Compound & Method & Remark & H(products) − H(reactants) at 298 K [kJ mol⁻¹] \\
\hline
gas-phase oxidative addition Ir(EtCp)(CO) + HCl → IrH(EtCp)Cl(CO) & r²SCAN-D4//ωB97X-D3(BJ) & the same calculation in ωB97M-V missed its lab check on transition metals' reaction enthalpies; strong spin-orbit coupling is left out & -240.2 \\